GaB (P-1) | r²SCAN | density ρ 4.93 g/cm3 | energy above the convex hull of competing phases 71 meV atom⁻¹ | E_coh per atom 4.44 eV atom⁻¹ | total density of states (TDOS) at E_F 0.14 per eV per atom
VNi3P3 (Pnma) | r2SCAN+rVV10 | density ρ 6.21 g/cm3 | energy above the convex hull of competing phases 83 meV atom⁻¹ | E_coh per atom 4.90 eV atom⁻¹ | total density of states (TDOS) at E_F 0.29 per eV per atom
Ag2ZnRuO4 (C2/c) | r²SCAN | density ρ 7.28 g/cm3 | energy above the convex hull of competing phases 9 meV atom⁻¹ | E_coh per atom 4.02 eV atom⁻¹
Ba3CaGeN4 (P213) | r²SCAN | density ρ 4.77 g/cm3 | energy above the convex hull of competing phases 228 meV atom⁻¹ | E_coh per atom 4.02 eV atom⁻¹
Sn2SiO6 (P21) | r2SCAN+rVV10 | density ρ 5.66 g/cm3 | energy above the convex hull of competing phases 52 meV atom⁻¹ | E_coh per atom 5.47 eV atom⁻¹
ScHf2ZrTaC5 (R3m) | r²SCAN | density ρ 9.89 g/cm3 | E_coh per atom 7.77 eV atom⁻¹ | total density of states (TDOS) at E_F 0.139 per eV per atom
Sc2IrO5 (P1) | r²SCAN | density ρ 6.54 g/cm3 | energy above the convex hull of competing phases 87 meV atom⁻¹ | E_coh per atom 6.35 eV atom⁻¹ | total density of states (TDOS) at E_F 0.13 per eV per atom
NiO(OH) (Cm) | r2SCAN+U | density ρ 4.64 g/cm3 | energy above the convex hull of competing phases 41 meV atom⁻¹ [observed: NiO(OH) (β): density 4.68 g/cm³]
CaFeN2 (Fdd2) | r²SCAN | density ρ 4.15 g/cm3 | energy above the convex hull of competing phases 114 meV atom⁻¹ | E_coh per atom 4.64 eV atom⁻¹ | total density of states (TDOS) at E_F 0.25 per eV per atom
GaMo2O6 (Pc) | r2SCAN+U | density ρ 6.05 g/cm3 | energy above the convex hull of competing phases 19 meV atom⁻¹
CuInSe2 (P3m1) | r2SCAN+rVV10 | density ρ 6.35 g/cm3 | energy above the convex hull of competing phases 92 meV atom⁻¹ | E_coh per atom 3.49 eV atom⁻¹ [observed: CuInSe2 (I-42d): cohesive energy 3.239 eV per atom (mass spectrometry); CuInSe2 (tetragonal, I-42d): density 5.78 g/cm³]
GdCu3O3 (P2/c) | r²SCAN | density ρ 6.75 g/cm3 | energy above the convex hull of competing phases 35 meV atom⁻¹ | E_coh per atom 5.09 eV atom⁻¹